Simulation summary

RhRuCaAs2 (I-4m2, no. 119)
functional: r2SCAN
average Bader charge of Ca: 1.46 e
average Bader charge of Ru: -0.22 e
average Bader charge of Rh: -0.41 e
average Bader charge of As: -0.41 e

C12H12CdCl2N2O2 (P-1, no. 2)
functional: r2SCAN+rVV10
pressure derivative of the band gap: -155 meV/GPa
calculated dE_g/d ln V: 3.35 eV
calculated V(∂E_g^dir/∂V): 1.68 eV
bulk modulus (K): 21.6 GPa

MnCu2SiTe4 (I-42m, no. 121)
functional: r2SCAN+rVV10
magnitude of the Mn quadrupole coupling constant: 18.4 MHz
position of the highest-frequency peak in the manganese NQR spectrum: 5.51 MHz
electric field gradient V_zz at Si: 0.081 ×10²¹ V/m²
η of the EFG at Si: 0.31
electric field gradient V_zz at Te: 41.6 ×10²¹ V/m²
η of the EFG at Te: 0.05

betaII-VLi3O4
functional: r2SCAN
average Bader charge of Li: 0.90 e
average Bader charge of V: 2.26 e
average Bader charge of O: -1.24 e

Au7Ga2 (P-62m)
functional: r2SCAN
imaginary part of the interband dielectric function at 3 eV: 8.8
imaginary part of the interband dielectric function at 5 eV: 4.9

C11H13Cl2N3OPt (P-1)
functional: r2SCAN+rVV10
average Bader charge of N: -0.92 e
average Bader charge of H: 0.12 e
average Bader charge of Pt: 0.75 e
average Bader charge of C: 0.25 e
average Bader charge of O: -1.23 e
average Bader charge of Cl: -0.55 e

NiIrO4 (Cmmm)
functional: r2SCAN+U
maximum spin moment within an atomic sphere: 1.60 μB

GaCu5 (P-62m, no. 189)
functional: r2SCAN
electric field gradient V_zz at Ga: 0.22 ×10²¹ V/m²
η of the EFG at Ga: 0.00
magnitude of the Ga quadrupole coupling constant: 0.921 MHz
position of the highest-frequency peak in the gallium NQR spectrum: 0.461 MHz

Na5Hf2F13 (C2/m)
functional: r2SCAN shifted to the HSE06 gap
lowest photon energy with direct absorption coefficient α_dir ≥ 1 μm⁻¹: 9.44 eV
calculated absorption edge offset above E_g: 0.42 eV
lowest photon energy with direct absorption coefficient α_dir ≥ 10 μm⁻¹: 9.73 eV
direct-transition absorption coefficient α(589 nm): 0.00 per μm
ideal solar cell efficiency η (thickness L = 0.5 μm, direct absorption): 0.0 %

VLiO2F2 (P2_1/m, no. 11)
functional: r2SCAN + SOC
valence-band spin splitting: 0.00 meV
coefficient α of the SOC-induced valence-band spin splitting: 0.00 eV Å
conduction-band spin splitting: 0.00 meV
CB spin-splitting coefficient α: 0.00 eV Å

RhNi3CaC (P6/mmm, no. 191)
functional: r2SCAN
maximum ρλ over the transport axes: 31.1 ×10⁻¹⁶ Ω m²

AgSnSb2Te4 (P2/m)
functional: r2SCAN+rVV10
volume-normalized absorption cross section of a small nanosphere in water (400–700 nm): 7.6 μm²/μm³
volume-normalized absorption cross section of a small nanosphere in water (700–1350 nm): 2.6 μm²/μm³

Ba2EuRuO6 (C2/m)
functional: r2SCAN
energy above hull (E_hull): 0.0 meV/atom
cohesive energy E_c: 5.51 eV atom⁻¹
mass per unit volume: 6.94 g cm⁻³

PdPtCuAl (F-43m)
functional: r2SCAN
E_f: -0.69 eV atom⁻¹

MnWO4 (Cmcm)
functional: r2SCAN+U
calculated band gap: 3.73 eV

CoFeLaB2 (I-4m2, no. 119)
functional: r2SCAN
bare plasma frequency ω_pl: 2.66 eV
RMS Fermi velocity: 3.48 ×10⁵ m/s
ρ_0λ product: 25.1 ×10⁻¹⁶ Ω m²
minimum unscreened plasma frequency: 2.64 eV
max. plasma freq.: 2.71 eV
best-axis ρλ: 24.5 ×10⁻¹⁶ Ω m²

Mo8Hf3Sc (R3m, no. 160)
functional: r2SCAN
mean Bader basin volume V_Bader of Sc: 11.0 Å3
mean Bader basin volume V_Bader of Hf: 15.2 Å3
mean Bader basin volume V_Bader of Mo: 19.8 Å3

InCuPdMg (F-43m, no. 216)
functional: r2SCAN
remark: metallic, and in good metals electrons carry most of the heat
Pugh ratio (K/G): 2.93
longitudinal wave speed c_L: 4.46 km s⁻¹
S-wave velocity V_S: 2.16 km s⁻¹
mean acoustic wave velocity: 2.43 km s⁻¹
T_Debye: 286 K
minimum lattice thermal conductivity κ_min: 0.76 W/(m·K)

Sc10Ga3Ge3 (P-62m)
functional: r2SCAN
number of 4s electrons per germanium atom in filled states: 1.4
DOS-weighted average of E − E_F over occupied Ge 4s states: -8.57 eV
number of 4p electrons per germanium atom in filled states: 3.4
DOS-weighted average of E − E_F over occupied Ge 4p states: -2.33 eV

Ti5ScN4 (C2/m, no. 12)
functional: r2SCAN
number of 3d electrons per scandium atom in filled states: 1.7
DOS-weighted average of E − E_F over occupied Sc 3d states: -3.89 eV
number of 3d electrons per titanium atom in filled states: 2.6
DOS-weighted average of E − E_F over occupied Ti 3d states: -2.42 eV
number of 2p electrons per nitrogen atom in filled states: 4.2
DOS-weighted average of E − E_F over occupied N 2p states: -5.13 eV

C19H15ClN2O (P-1)
functional: r2SCAN+rVV10
V/N: 9.6 A^3/atom

Tm3Pt4 (R-3)
functional: r2SCAN
width of the hyperbolic region: 0.00 eV
mean imaginary dielectric constant ε₂ due to interband transitions at wavelengths of 800 to 2500 nm: 45

Pb2SrO2Se (P2_1/m, no. 11)
functional: r2SCAN shifted to the HSE06 gap
lowest photon energy with direct absorption coefficient α_dir ≥ 1 μm⁻¹: 2.82 eV
calculated absorption edge offset above E_g: 0.22 eV
lowest photon energy with direct absorption coefficient α_dir ≥ 10 μm⁻¹: 2.99 eV
direct-transition absorption coefficient α(589 nm): 0.00 per μm
ideal solar cell efficiency η (thickness L = 0.5 μm, direct absorption): 6.2 %

Tl2Ni(CN)4 (P21/c)
functional: r2SCAN
hole effective mass along [010]: 2.6 m₀
hole mass 7° off the ab-plane normal: 5.3 m₀
hole mass 7° off the a-axis: 6.0 m₀

PdTl2F8 (C2/m, no. 12)
functional: r2SCAN
energy above hull (E_hull): 30 meV/atom
cohesive energy E_c: 3.20 eV atom⁻¹
mass per unit volume: 7.06 g cm⁻³
spin-orbit-corrected formation energy per atom: -1.790 eV atom⁻¹

La3Ir2Ga3 (Cmcm)
functional: r2SCAN
number of 4s electrons per gallium atom in filled states: 1.2
DOS-weighted average of E − E_F over occupied Ga 4s states: -6.43 eV
number of 4p electrons per gallium atom in filled states: 2.0
DOS-weighted average of E − E_F over occupied Ga 4p states: -2.44 eV

Ba2MgZn4Si3 (P-4m2)
functional: r2SCAN
mean imaginary dielectric constant ε₂ due to interband transitions at wavelengths of 800 to 2500 nm: 18

CoMnN2 (I-42d)
functional: r2SCAN
E_f: -0.25 eV atom⁻¹

Sn2CoLa6S14 (P3, no. 143), tin-119 Mössbauer spectra
functional: r2SCAN
site-averaged isomer shift δ_IS (CaSnO3 or SnO2 reference): 1.31 mm/s

CrVO3 (R-3)
functional: r2SCAN+U
mean Bader basin volume V_Bader of Cr: 7.7 Å3
mean Bader basin volume V_Bader of V: 7.8 Å3
mean Bader basin volume V_Bader of O: 11.4 Å3

ErZnGa (P63mc)
functional: r2SCAN
number of 5d electrons per erbium atom in filled states: 2.4
DOS-weighted average of E − E_F over occupied Er 5d states: -2.49 eV
number of 3d electrons per zinc atom in filled states: 9.9
DOS-weighted average of E − E_F over occupied Zn 3d states: -7.54 eV
number of 4s electrons per gallium atom in filled states: 1.2
DOS-weighted average of E − E_F over occupied Ga 4s states: -6.75 eV

SnGa2Mg (P4/mmm, no. 123), tin-119 Mössbauer spectra
functional: r2SCAN
chemical isomer shift of tin relative to SnO2 or CaSnO3: 2.41 mm/s
Sn Mössbauer ΔE_Q: -0.36 mm/s
electric field gradient V_zz at Sn: 4.29 ×10²¹ V/m²
η of the EFG at Sn: 0.00